Simulation summary

r2SCAN predicts that MgSc2Se (R-3m) has a lattice parameter along the a axis of 3.618 Å, a length of lattice vector c of 24.36 Å, a volumetric mass density of 3.486 g cm⁻³, a nearest-neighbor distance averaged over all atoms of 2.795 Å and a minimum atomic pair distance r_min of 2.665 Å.
r2SCAN predicts that RuPtAl2 (P4/mmm) has a lattice parameter along the a axis of 4.176 Å and a length of lattice vector c of 3.121 Å.
PBEsol gives Mg2VO3 (C2/m) a lattice parameter along the a axis of 5.022 Å, a lattice parameter b of 2.998 Å and a length of lattice vector c of 7.428 Å.
r2SCAN predicts that Mn at a substitutional site (MnCr) (14-fold site) in δ-Cr (site fraction 1/32) has a lattice parameter along the a axis of 4.505 Å, an average distance from the dopant site to its 14 nearest neighbors of 2.613 Å and a lattice volume change on a per-atom basis of -0.253 %.
r2SCAN predicts that substitutional Ge on the C site (GeC) in tetragonal YC₂ (site fraction 1/16) has a lattice parameter along the a axis of 3.688 Å, a length of lattice vector c of 6.350 Å, a ⟨dNN⟩ at the dopant site of 1.805 Å and a lattice volume change on a per-atom basis of 3.389 %.
r2SCAN predicts that orthorhombic Ca₃Rh (Pnma) has a lattice parameter along the a axis of 7.701 Å, a lattice parameter b of 9.520 Å, a length of lattice vector c of 6.472 Å, a volumetric mass density of 3.124 g cm⁻³, a nearest-neighbor distance averaged over all atoms of 2.873 Å and a minimum atomic pair distance r_min of 2.814 Å.
r2SCAN predicts that cubic Ba₂ScPbO₆ (Fm-3m) has a lattice parameter along the a axis of 8.451 Å.
PBEsol gives tetragonal SrMnSb₂ (P4/nmm) (remark: not the ground state) a lattice parameter along the a axis of 4.367 Å, a length of lattice vector c of 10.96 Å, a volumetric mass density of 6.133 g cm⁻³, a nearest-neighbor distance averaged over all atoms of 2.942 Å and a minimum atomic pair distance r_min of 2.650 Å.
r2SCAN predicts that AgNiSO4F (P-1) has a lattice parameter along the a axis of 5.444 Å, a lattice parameter b of 5.526 Å and a length of lattice vector c of 7.176 Å.
r2SCAN predicts that substitutional Ga on the Ge site (GaGe) in hexagonal Co₆SiGe₂ (P-62m) (site fraction 1/6) has a lattice parameter along the a axis of 6.613 Å, a length of lattice vector c of 2.701 Å and a lattice volume change on a per-atom basis of 0.041 %.
r2SCAN gives tetragonal Hf₂TiInN (P4/mmm) a lattice parameter along the a axis of 4.527 Å and a length of lattice vector c of 4.055 Å.
r2SCAN gives monoclinic La₆GeSe₅ (C2/m) a lattice parameter along the a axis of 7.520 Å, a lattice parameter b of 13.04 Å and a length of lattice vector c of 7.531 Å.